{"compound": "Rb4K3AgF8", "space_group": "R-3m", "method": "r²SCAN", "K-site Vzz [×10²¹ V/m²]": 1.48, "EFG asymmetry (K)": 0.48, "magnitude of e²qQ/h at the K site [MHz]": 2.16, "highest zero-field quadrupole resonance frequency of the K nuclei [MHz]": 1.12, "Ag-site Vzz [×10²¹ V/m²]": 1.73, "EFG asymmetry (Ag)": 0.00}
{"compound": "ScZrCoRu", "space_group": "F-43m", "method": "r²SCAN", "wavelength of the reflectance dip [nm]": 450, "R_min at the reflectivity dip [%]": 49}
{"compound": "ScPaTe4", "space_group": "P2/m", "method": "r2SCAN+rVV10", "average volume per atom [Å³/atom]": 34.2}
{"compound": "CrCm2N4", "space_group": "Pnma", "method": "r²SCAN", "minimum Cr–N interatomic distance [Å]": 1.71, "shortest Cm–N bond length [Å]": 2.33}